DFT results

Crystal & Case & Method & Remark & Quadrupole coupling C_Q of ¹⁷O [MHz] & Field-gradient asymmetry η \\
\hline
In-Ga-Zn oxide (amorphous, 2:3:1 metal atomic ratio) & O atom (neighbours Ga at 1.88 Å (which has 4 O), Zn at 2.09 Å (4 O), In at 2.21 Å (5 O), Ga at 2.23 Å (5 O); 2.1 Å from the defect) at an O vacancy (charge +2; the missing O was bonded to 1 In and 2 Ga; nearest metals In at 2.0 Å, Ga at 2.3 Å, Ga at 2.5 Å, Ga at 3.5 Å and Ga at 3.7 Å) & r2SCAN & such values missed their lab check; a learned potential made the glass; includes a lasting rearrangement of the glass & 2.20 & 0.28 \\